We ran DD-r²SCAN on Ag on Si's site in zinc-blende SiGe (F-43m) (an ordered alloy, in its lowest form at each charge) (remark: the spin is unsure; not checked against measurements) and found that its algebraically smallest eigenvalue of Pij, the elastic dipole tensor, in the -1 charge state with EF at the valence-band edge (positive if the crystal expands) is 0.6 eV, its intermediate principal value of the elastic dipole tensor (positive = expansive) for charge state -1, Fermi level at the VBM is 1.6 eV and its P_max(q = -1, EF = E_VBM), largest eigenvalue of the elastic dipole tensor (positive = expansion) is 9.2 eV.
We ran DFT-r2SCAN on a B interstitial defect in 4H-SiC (P63mc) (in the most stable geometry along its diffusion pathway) (remark: not checked against measurements) and found that its algebraically smallest eigenvalue of Pij, the elastic dipole tensor, in the +1 charge state with EF at the valence-band edge (positive if the crystal expands) is 1.1 eV, its intermediate principal value of the elastic dipole tensor (positive = expansive) for charge state +1, Fermi level at the VBM is 1.1 eV and its P_max(q = +1, EF = E_VBM), largest eigenvalue of the elastic dipole tensor (positive = expansion) is 9.6 eV.
When Cu on Hf's site in HfZrO4 (Pc) (an ordered alloy, in its lowest form at each charge) is calculated with DFT-r2SCAN (remark: not checked against measurements), the algebraically smallest eigenvalue of Pij, the elastic dipole tensor, in the -3 charge state with EF at the valence-band edge (positive if the crystal expands) is 4.2 eV, the intermediate principal value of the elastic dipole tensor (positive = expansive) for charge state -3, Fermi level at the VBM is 13.5 eV and the P_max(q = -3, EF = E_VBM), largest eigenvalue of the elastic dipole tensor (positive = expansion) is 16.4 eV.
When a pair made of an O interstitial defect and a C interstitial defect in diamond cubic Si (global-minimum configuration found for each charge state) is calculated with DFT-r2SCAN, the lowest principal elastic dipole moment at charge 0 (positive sign: defect expands the lattice) is -1.7 eV, the intermediate eigenvalue of the elastic dipole tensor in charge state 0 (positive for lattice expansion) is 5.9 eV and the largest principal value of the elastic dipole tensor in charge state 0 (positive for lattice expansion) is 23.4 eV.
We ran DD-r²SCAN on a pair made of an O monovacancy and a P substitutional on Si in tetragonal HfSiO4 (I41/amd) (global-minimum configuration found for each charge state) (remark: not checked against measurements) and found that its algebraically smallest eigenvalue of Pij, the elastic dipole tensor, in the +1 charge state with EF at the valence-band edge (positive if the crystal expands) is -10.4 eV, its intermediate principal value of the elastic dipole tensor (positive = expansive) for charge state +1, Fermi level at the VBM is -5.9 eV and its P_max(q = +1, EF = E_VBM), largest eigenvalue of the elastic dipole tensor (positive = expansion) is -3.5 eV.
When a pair made of a H interstitial defect and a C substitutional on O in o-HfO2 (Pca21) (global-minimum configuration found for each charge state) is calculated with DD-r²SCAN (remark: not checked against measurements), the algebraically smallest eigenvalue of Pij, the elastic dipole tensor, in the +1 charge state with EF at the valence-band edge (positive if the crystal expands) is 3.4 eV, the intermediate principal value of the elastic dipole tensor (positive = expansive) for charge state +1, Fermi level at the VBM is 8.4 eV and the P_max(q = +1, EF = E_VBM), largest eigenvalue of the elastic dipole tensor (positive = expansion) is 16.1 eV.
When a Ga monovacancy in CuAu-I ordered InGaAs2 (P-4m2) (atomically ordered alloy, global-minimum geometry for each charge state q) is calculated with DFT-HSE06 (remark: not checked against measurements), the algebraically smallest eigenvalue of Pij, the elastic dipole tensor, in the -3 charge state with EF at the valence-band edge (positive if the crystal expands) is -7.0 eV, the intermediate principal value of the elastic dipole tensor (positive = expansive) for charge state -3, Fermi level at the VBM is -7.0 eV and the P_max(q = -3, EF = E_VBM), largest eigenvalue of the elastic dipole tensor (positive = expansion) is -1.5 eV.
When a pair made of a Si substitutional on Al and a Ge substitutional on Al in wurtzite AlN (global-minimum configuration found for each charge state) is calculated with DFT-HSE06 (remark: the pair may not be bound; not checked against measurements), the algebraically smallest eigenvalue of Pij, the elastic dipole tensor, in the +2 charge state with EF at the valence-band edge (positive if the crystal expands) is -10.4 eV, the intermediate principal value of the elastic dipole tensor (positive = expansive) for charge state +2, Fermi level at the VBM is -10.3 eV and the P_max(q = +2, EF = E_VBM), largest eigenvalue of the elastic dipole tensor (positive = expansion) is 9.3 eV.
We ran DD-r²SCAN on a B substitutional on Ge in hexagonal GeO2 (global-minimum configuration found for each charge state) (remark: not checked against measurements) and found that its algebraically smallest eigenvalue of Pij, the elastic dipole tensor, in the -1 charge state with EF at the valence-band edge (positive if the crystal expands) is -7.1 eV, its intermediate principal value of the elastic dipole tensor (positive = expansive) for charge state -1, Fermi level at the VBM is -6.0 eV and its P_max(q = -1, EF = E_VBM), largest eigenvalue of the elastic dipole tensor (positive = expansion) is -2.8 eV.
We ran DFT-r2SCAN on an As interstitial defect in α-GaN (in the most stable geometry along its diffusion pathway) (remark: a rival form or path lies close; not checked against measurements) and found that its algebraically smallest eigenvalue of Pij, the elastic dipole tensor, in the +3 charge state with EF at the valence-band edge (positive if the crystal expands) is 24.2 eV, its intermediate principal value of the elastic dipole tensor (positive = expansive) for charge state +3, Fermi level at the VBM is 29.0 eV and its P_max(q = +3, EF = E_VBM), largest eigenvalue of the elastic dipole tensor (positive = expansion) is 31.9 eV.
We ran DFT-PBEsol on a pair made of an O monovacancy and a Cl substitutional on O in rock-salt MgO (in the most stable geometry along its diffusion pathway) (remark: a rival form or path lies close; not checked against measurements) and found that its algebraically smallest eigenvalue of Pij, the elastic dipole tensor, in the +1 charge state with EF at the valence-band edge (positive if the crystal expands) is 13.4 eV, its intermediate principal value of the elastic dipole tensor (positive = expansive) for charge state +1, Fermi level at the VBM is 16.4 eV and its P_max(q = +1, EF = E_VBM), largest eigenvalue of the elastic dipole tensor (positive = expansion) is 16.4 eV.
When a Pd interstitial defect in alpha-quartz SiO2 (P3221) (in the most stable geometry along its diffusion pathway) is calculated with DFT-PBEsol (remark: a rival form or path lies close; not checked against measurements), the lowest principal elastic dipole moment at charge 0 (positive sign: defect expands the lattice) is 0.6 eV, the intermediate eigenvalue of the elastic dipole tensor in charge state 0 (positive for lattice expansion) is 1.3 eV and the largest principal value of the elastic dipole tensor in charge state 0 (positive for lattice expansion) is 6.4 eV.
We ran DD-r²SCAN on an As interstitial in ZB GaAs (global-minimum configuration found for each charge state) and found that its algebraically smallest eigenvalue of Pij, the elastic dipole tensor, in the -1 charge state with EF at the valence-band edge (positive if the crystal expands) is 9.1 eV, its intermediate principal value of the elastic dipole tensor (positive = expansive) for charge state -1, Fermi level at the VBM is 12.7 eV and its P_max(q = -1, EF = E_VBM), largest eigenvalue of the elastic dipole tensor (positive = expansion) is 18.1 eV.
When a Rh substitutional on Al in α-Al2O3 (R-3c) (global-minimum configuration found for each charge state) is calculated with DD-r²SCAN (remark: the supercell may bias an open shell's anisotropy; not checked against measurements), the algebraically smallest eigenvalue of Pij, the elastic dipole tensor, in the +1 charge state with EF at the valence-band edge (positive if the crystal expands) is 6.3 eV, the intermediate principal value of the elastic dipole tensor (positive = expansive) for charge state +1, Fermi level at the VBM is 6.3 eV and the P_max(q = +1, EF = E_VBM), largest eigenvalue of the elastic dipole tensor (positive = expansion) is 13.7 eV.
We ran RPBE on an O interstitial defect in cubic Ta (Im-3m) (in the most stable geometry along its diffusion pathway) (remark: the same calculation in PBEsol missed its lab check) and found that its lowest eigenvalue of the elastic dipole tensor (positive for lattice expansion) is 5.4 eV, its intermediate eigenvalue of the elastic dipole tensor (positive for lattice expansion) is 5.4 eV and its largest principal value of the elastic dipole tensor (positive for lattice expansion) is 12.9 eV.
When a Ti substitutional on Sn in cassiterite (SnO2) (global-minimum configuration found for each charge state) is calculated with HSEsol (remark: the supercell may bias an open shell's anisotropy; not checked against measurements), the algebraically smallest eigenvalue of Pij, the elastic dipole tensor, in the +1 charge state with EF at the valence-band edge (positive if the crystal expands) is -9.0 eV, the intermediate principal value of the elastic dipole tensor (positive = expansive) for charge state +1, Fermi level at the VBM is -6.6 eV and the P_max(q = +1, EF = E_VBM), largest eigenvalue of the elastic dipole tensor (positive = expansion) is -0.2 eV.
When C on O's site next to N on O's site in monoclinic ZrO2 (P21/c) (in its lowest form at each charge) is calculated with DD-r²SCAN (remark: not checked against measurements), the algebraically smallest eigenvalue of Pij, the elastic dipole tensor, in the +1 charge state with EF at the valence-band edge (positive if the crystal expands) is -4.6 eV, the intermediate principal value of the elastic dipole tensor (positive = expansive) for charge state +1, Fermi level at the VBM is 2.4 eV and the P_max(q = +1, EF = E_VBM), largest eigenvalue of the elastic dipole tensor (positive = expansion) is 5.0 eV.
When a pair made of a Sn substitutional on In and a Li substitutional on Zn in monoclinic InGaZnO4 (P2/m) (cation-ordered structure, lowest-energy configuration for each charge state) is calculated with HSEsol (remark: the pair may not be bound; the supercell may bias an open shell's anisotropy; not checked against measurements), the algebraically smallest eigenvalue of Pij, the elastic dipole tensor, in the +2 charge state with EF at the valence-band edge (positive if the crystal expands) is -3.9 eV, the intermediate principal value of the elastic dipole tensor (positive = expansive) for charge state +2, Fermi level at the VBM is 0.3 eV and the P_max(q = +2, EF = E_VBM), largest eigenvalue of the elastic dipole tensor (positive = expansion) is 9.8 eV.
When B on C's site next to interstitial H in C (Fd-3m) (in its lowest form at each charge) is calculated with DFT-r2SCAN (remark: the pair may not be bound), the algebraically smallest eigenvalue of Pij, the elastic dipole tensor, in the -2 charge state with EF at the valence-band edge (positive if the crystal expands) is 8.2 eV, the intermediate principal value of the elastic dipole tensor (positive = expansive) for charge state -2, Fermi level at the VBM is 8.3 eV and the P_max(q = -2, EF = E_VBM), largest eigenvalue of the elastic dipole tensor (positive = expansion) is 46.3 eV.
We ran DFT-PBEsol on a substitutional Au dopant in alpha-Ti (remark: this method missed its lab check) and found that its lowest eigenvalue of the elastic dipole tensor (positive for lattice expansion) is -1.6 eV, its intermediate eigenvalue of the elastic dipole tensor (positive for lattice expansion) is -1.6 eV and its largest principal value of the elastic dipole tensor (positive for lattice expansion) is 0.3 eV.
We ran DFT-r2SCAN on a pair made of a N monovacancy and an O substitutional on N in c-BN (global-minimum configuration found for each charge state) (remark: the pair may not be bound; not checked against measurements) and found that its algebraically smallest eigenvalue of Pij, the elastic dipole tensor, in the +2 charge state with EF at the valence-band edge (positive if the crystal expands) is -1.1 eV, its intermediate principal value of the elastic dipole tensor (positive = expansive) for charge state +2, Fermi level at the VBM is 0.8 eV and its P_max(q = +2, EF = E_VBM), largest eigenvalue of the elastic dipole tensor (positive = expansion) is 1.5 eV.
We ran DD-r²SCAN on a pair made of a C substitutional on O and a C substitutional on O in bixbyite In2O3 (Ia-3) (global-minimum configuration found for each charge state) (remark: not checked against measurements) and found that its algebraically smallest eigenvalue of Pij, the elastic dipole tensor, in the +2 charge state with EF at the valence-band edge (positive if the crystal expands) is 5.9 eV, its intermediate principal value of the elastic dipole tensor (positive = expansive) for charge state +2, Fermi level at the VBM is 12.5 eV and its P_max(q = +2, EF = E_VBM), largest eigenvalue of the elastic dipole tensor (positive = expansion) is 17.7 eV.
When a Pt substitutional on Si in beta-Si3N4 (global-minimum configuration found for each charge state) is calculated with DFT-r2SCAN (remark: the supercell may bias an open shell's anisotropy; not checked against measurements), the algebraically smallest eigenvalue of Pij, the elastic dipole tensor, in the -1 charge state with EF at the valence-band edge (positive if the crystal expands) is 0.4 eV, the intermediate principal value of the elastic dipole tensor (positive = expansive) for charge state -1, Fermi level at the VBM is 14.0 eV and the P_max(q = -1, EF = E_VBM), largest eigenvalue of the elastic dipole tensor (positive = expansion) is 25.3 eV.
When a S substitutional on Ti in C54-TiSi2 is calculated with DFT-PBEsol (remark: not checked against measurements), the lowest eigenvalue of the elastic dipole tensor (positive for lattice expansion) is 4.5 eV, the intermediate eigenvalue of the elastic dipole tensor (positive for lattice expansion) is 7.9 eV and the largest principal value of the elastic dipole tensor (positive for lattice expansion) is 8.8 eV.
We ran DFT-r2SCAN on a pair made of a H interstitial defect and a Si substitutional on La in hexagonal La2O3 (global-minimum configuration found for each charge state) (remark: not checked against measurements) and found that its lowest principal elastic dipole moment at charge 0 (positive sign: defect expands the lattice) is -9.1 eV, its intermediate eigenvalue of the elastic dipole tensor in charge state 0 (positive for lattice expansion) is -6.7 eV and its largest principal value of the elastic dipole tensor in charge state 0 (positive for lattice expansion) is 3.0 eV.
When Cl on O's site in cubic Y2O3 (Ia-3) (in its lowest form at each charge) is calculated with DFT-HSE06 (remark: the supercell may bias an open shell's anisotropy; not checked against measurements), the lowest principal elastic dipole moment at charge 0 (positive sign: defect expands the lattice) is 8.2 eV, the intermediate eigenvalue of the elastic dipole tensor in charge state 0 (positive for lattice expansion) is 11.5 eV and the largest principal value of the elastic dipole tensor in charge state 0 (positive for lattice expansion) is 19.4 eV.
We ran DFT-HSE06 on a N monovacancy in orthorhombic Si2N2O (Cmc21) (global-minimum configuration found for each charge state) (remark: not checked against measurements) and found that its algebraically smallest eigenvalue of Pij, the elastic dipole tensor, in the +1 charge state with EF at the valence-band edge (positive if the crystal expands) is -11.4 eV, its intermediate principal value of the elastic dipole tensor (positive = expansive) for charge state +1, Fermi level at the VBM is -7.2 eV and its P_max(q = +1, EF = E_VBM), largest eigenvalue of the elastic dipole tensor (positive = expansion) is -2.8 eV.
When a He interstitial defect in monoclinic Ga2O3 (in the most stable geometry along its diffusion pathway) is calculated with DFT-r2SCAN (remark: not checked against measurements), the lowest principal elastic dipole moment at charge 0 (positive sign: defect expands the lattice) is 2.3 eV, the intermediate eigenvalue of the elastic dipole tensor in charge state 0 (positive for lattice expansion) is 5.9 eV and the largest principal value of the elastic dipole tensor in charge state 0 (positive for lattice expansion) is 7.6 eV.
We ran DFT-HSE06 on interstitial As in diamond-cubic Ge (Fd-3m) (in the lowest form on its migration path) (remark: a rival form or path lies close; the same calculation in r2SCAN missed its lab check) and found that its lowest principal elastic dipole moment at charge 0 (positive sign: defect expands the lattice) is 7.4 eV, its intermediate eigenvalue of the elastic dipole tensor in charge state 0 (positive for lattice expansion) is 10.3 eV and its largest principal value of the elastic dipole tensor in charge state 0 (positive for lattice expansion) is 20.3 eV.
When Mo on Ru's site in hcp Ru (P63/mmc) is calculated with DFT-PBEsol (remark: this method missed its lab check), the lowest eigenvalue of the elastic dipole tensor (positive for lattice expansion) is 3.8 eV, the intermediate eigenvalue of the elastic dipole tensor (positive for lattice expansion) is 3.8 eV and the largest principal value of the elastic dipole tensor (positive for lattice expansion) is 4.5 eV.